Computed values

compound & case & theory & remark & result \\
\hline
H transfer from adsorbed CH$_3$CH$_2$OH to the surface, leaving adsorbed CH$_3$CH$_2$O, on Ir(111) already bearing 1.9 MeCp ligands per square nanometer & cell cross-section 1.61 nm^2 & r²SCAN+rVV10//rev-vdW-DF2 & the same calculation in rev-vdW-DF2 missed its lab check on clean surfaces' barriers & reaction barrier measured from the adsorbed reactant 0.67 eV; reverse activation energy relative to the separately adsorbed products 0.59 eV \\
surface reaction C$_2$H$_6$_ads → C$_2$H$_5$_ads + H_ads on tetragonal MoSi$_2$(110) terminated by both Mo and Si atoms & - & RPBE//rev-vdW-DF2 & the reactant is unbound in this method, so this means little & reaction barrier measured from the adsorbed reactant 1.13 eV \\
the reaction Al(CH3)Cl2* → AlCl2* + CH3* on Al-terminated Ni2Al3(10-11) & - & RPBE//rev-vdW-DF2 & - & reaction barrier measured from the adsorbed reactant 0.66 eV; TS energy vs. gas-phase reactant -0.95 eV \\
CHCHCCHCCH(ads) → CHCCHCCHC(ads) + H(ads) on the Rh(100) surface & - & rev-vdW-DF2 & this method missed its lab check & reaction barrier measured from the adsorbed reactant 0.67 eV \\
reaction Mo((CH3)3CN)2(NH2)* → Mo((CH3)3CN)(NH2)* + (CH3)3CN* on Mo/N-terminated β-Mo2N(001) & - & optB88-vdW//rev-vdW-DF2 & the same calculation in rev-vdW-DF2 missed its lab check; the program warned about an electronic state; only an estimate, as no saddle converged & reaction barrier measured from the adsorbed reactant 0.86 eV \\
reaction Pt(cod)* → Pt(cyclo[CH$_2$CH$_2$CHCHCH$_2$CHCHCH])* + H* on Pt(111) & cod: 1,5-cyclooctadiene & r²SCAN+rVV10//rev-vdW-DF2 & the same calculation in rev-vdW-DF2 missed its lab check & reaction barrier measured from the adsorbed reactant 1.18 eV \\
reaction Ru(PhEt)(chd)* → Ru(cyclo[CH2CHCHCHCHCH])(PhEt)* + H* on Ru(10-15) precovered with 5.9 O per nm² & 1.69 nm² cell, PhEt: ethylbenzene, chd: 1,3-cyclohexadiene & RPBE//rev-vdW-DF2 & a bond is so stretched that an adsorbate may be little more than its pieces; the layer rearranges into a higher form than its reference, and a lower one may exist; the search may have missed a lower arrangement of the layer; the reactant is unbound in this method, so this means little; the top lies below the separated reactants or products & reaction barrier measured from the adsorbed reactant -0.04 eV \\
reaction NiCp(NO)* → Ni(Cp)* + NO* on Ni/Si-terminated NiSi(111) precovered with 4.3 I per nm² & cell cross-section 1.16 nm^2 & r²SCAN+rVV10//rev-vdW-DF2 & the same calculation in rev-vdW-DF2 missed its lab check on clean surfaces' barriers; the layer rearranges into a higher form than its reference, and a lower one may exist; a lower path, on which other bonds change too, may exist & reaction barrier measured from the adsorbed reactant 0.53 eV; TS energy vs. gas-phase reactant -1.87 eV; coverage-induced shift of the transition-state energy from its clean-surface value, both relative to the gas phase 1.04 eV \\
CH$_3$OH* → CH$_2$OH* + H* on Mo(321) precovered with 7.2 Cl/nm² & cell cross-section 1.11 nm^2 & rev-vdW-DF2 & this method missed its lab check on clean surfaces' barriers & reaction barrier measured from the adsorbed reactant 1.31 eV; reverse activation energy relative to the separately adsorbed products 1.25 eV; TS energy vs. gas-phase reactant 0.34 eV; coverage-induced shift of the transition-state energy from its clean-surface value, both relative to the gas phase 0.72 eV \\
SiH$_2$Br$_2$(ads) → SiHBr$_2$(ads) + H(ads) on HfSi(210) (Si termination, b < c < a setting) & - & RPBE//rev-vdW-DF2 & it probably has a faster way to split & reaction barrier measured from the adsorbed reactant 0.31 eV; TS energy vs. gas-phase reactant -0.57 eV \\
reaction (Cp)* → cyclo[CCHCHCHCH]* + H* on Al-terminated RuAl(100) precovered with 3.7 I per nm² & cell cross-section 1.07 nm^2 & RPBE//rev-vdW-DF2 & - & reaction barrier measured from the adsorbed reactant 2.14 eV; reverse activation energy relative to the separately adsorbed products 1.42 eV; coverage-induced shift of the transition-state energy from its clean-surface value, both relative to the gas phase 1.14 eV \\
the reaction Al(C2H5)2(hfac)* → Al(C2H5)2* + hfac* on Al/Cu-terminated η2-CuAl(001) (axes b < c < a) & hfac: hexafluoroacetylacetonate & rev-vdW-DF2 & this method missed its lab check; a lower path, on which other bonds change too, may exist; only an estimate, as no saddle converged & reaction barrier measured from the adsorbed reactant 1.72 eV; TS energy vs. gas-phase reactant -1.15 eV \\
reaction Ni(acac)2* → Ni(acac)* + acac* on Al/Ni-terminated NiAl(110) precovered with 21.9 Ni per nm² & 1.64 nm² cell, acac: acetylacetonate & rev-vdW-DF2 & this method missed its lab check on clean surfaces' barriers; the program warned about an electronic state; only an estimate, as no saddle converged & reaction barrier measured from the adsorbed reactant 0.89 eV \\
the reaction SiHCl3* → SiHCl2* + Cl* on Si-terminated IrSi(011) (axes b < a < c) precovered with 19.1 Ir per nm² & 1.57 nm² cell & RPBE//rev-vdW-DF2 & the surface itself rearranges; it may split as it lands; the saddle is mainly another motion than the bond's breaking; the reactant is unbound in this method, so this means little & reaction barrier measured from the adsorbed reactant 0.54 eV \\
elementary step Hf(HCl)(NH)Cl$_3$* → Hf(NH)Cl$_3$* + HCl* on HfN(100) with mixed Hf/N termination & - & optB88-vdW//rev-vdW-DF2 & the same calculation in rev-vdW-DF2 missed its lab check; freeing the products takes more than this barrier; only an estimate, as no saddle converged; a reactant or product has no intact minimum & reaction barrier measured from the adsorbed reactant 0.26 eV \\
surface reaction Al(CH$_3$)$_3$I* → Al(CH$_3$)$_3$* + I* over θ-CuAl$_2$(101) (Al/Cu termination) & - & r²SCAN+rVV10//rev-vdW-DF2 & the same calculation in rev-vdW-DF2 missed its lab check; only an estimate, as no saddle converged & reaction barrier measured from the adsorbed reactant 0.11 eV \\
dissociation of adsorbed Co(CH$_2$CHCH$_2$)(CO)$_3$ into Co(CH$_2$CHCH)(CO)$_3$* and H* on Si-terminated CoSi$_2$(111) bearing 6.1 CH$_2$CHCH$_2$ per nm² & cell cross-section 1.49 nm^2 & RPBE//rev-vdW-DF2 & the surface itself rearranges; the reactant is unbound in this method, so this means little & reaction barrier measured from the adsorbed reactant 3.31 eV \\
SiBr$_2$N(CH$_3$)$_2$* dissociating to N(CH$_3$)$_2$* + SiBr$_2$* on Si/Ti-terminated C54 TiSi$_2$(131) in the a < b < c axis convention & - & rev-vdW-DF2 & this method missed its lab check; a bond is so stretched that an adsorbate may be little more than its pieces; only an estimate, as no saddle converged; a reactant or product has no intact minimum; further bonds break past the saddle & reaction barrier measured from the adsorbed reactant 0.75 eV \\
SiH$_2$Cl$_2$(ads) → SiH$_2$Cl(ads) + Cl(ads) on Si-terminated PtSi(011), axes b < a < c, at an Pt precoverage of 17.7 nm⁻² & cell cross-section 1.58 nm^2 & RPBE//rev-vdW-DF2 & an adsorbed state may be short-lived; it may split as it lands; the path may rise further; only an estimate, as no saddle converged; further bonds break past the saddle; the reactant is unbound in this method, so this means little & reaction barrier measured from the adsorbed reactant 0.08 eV \\
the reaction H2* → 2 H* on Al-terminated Al3Ti(110) precovered with 8.6 I per nm² & 1.4 nm² cell & rev-vdW-DF2 & this method missed its lab check on clean surfaces' barriers; the surface itself rearranges; the layer rearranges into a lower form than its reference; the layer has a lower arrangement that the search missed; counts from the reactant's rearranged layer; the top may be too high, as its layer is in a higher form than the reactant's; the search may have missed a lower arrangement of the layer; may include a further rebuilding of the surface; a lower path may have been missed; DFT didn't follow the whole path & reaction barrier measured from the adsorbed reactant 1.41 eV \\
reaction Si(CH3)(N(CH3)2)* → SiN(CH3)2* + CH3* on W(110) & - & rev-vdW-DF2 & this method missed its lab check & reaction barrier measured from the adsorbed reactant 1.00 eV \\
CHNH(ads) → CH(ads) + NH(ads) on Al-terminated ZrAl3-type ZrAl$_3$(110) & - & r²SCAN+rVV10//rev-vdW-DF2 & the same calculation in rev-vdW-DF2 missed its lab check & reaction barrier measured from the adsorbed reactant 0.77 eV \\